Simulation summary

crystal, system, functional, remark, "log10 of net reaction events per site per second at 150 °C, disregarding competing reactions", "log10 of net reaction events per site per second at 250 °C, disregarding competing reactions", "log10 of net reaction events per site per second at 350 °C, disregarding competing reactions"
"Ru(0001), with a quarter layer of O in hcp hollows (2×2)", "reaction HfCl4 → HfCl3* + Cl* at a full inhibitor layer of butanethiol (bound by BuSH → C4H9S* + ½ H2; 5.7 per nm²), less one molecule per cell,, 1.76 nm² cell, gas at 10 Pa", transition-state theory on r²SCAN+rVV10, "not checked against measurements; from a constrained structure, not a true saddle; the inhibitors move aside, over an unknown barrier; the product can fall back, so it assumes a further step that takes 1 s; the reference layer relaxed to a lower form; the top may be a constrained point on the way into the layer; with estimated vibrations", -5.5, -5.6, -6.7